DFT results

1. NbTaV2Si4 (Pmmm): PBE (remark: doubtful: it includes the strain energy of another functional's geometry) formation energy -0.27 eV/atom
2. CrNi3 (R-3m, rhombohedral): PBE density of states within about 0.2 eV of the Fermi level 1.531 states/eV per atom, mean Fermi velocity 2.394 10⁵ m/s, spin polarisation near the Fermi level -24.66 %, largest spin moment on one atom 0.380 μB
3. Pb2CoGe2O7 (P-421m, tetragonal): PBE+U largest spin moment on one atom 2.700 μB
4. double perovskite Ba2ScTaO6 (Fm-3m, cubic): PBEsol (remark: doubtful) hole mass (harmonic mean over directions) 1.303 m_e
5. TaNbO5 (Pmn21, orthorhombic): PBE volume 14.2 Å³/atom
6. Sn3Si (P3m1, trigonal), (0001) plane strained biaxially by -1%: PBE+D3(BJ) volume 30.9 Å³/atom
7. W2SeTe3 (P21/m, monoclinic): rev-vdW-DF2 formation energy -0.18 eV/atom
8. HfSi2O6 (C222, orthorhombic): LDA volume 16.7 Å³/atom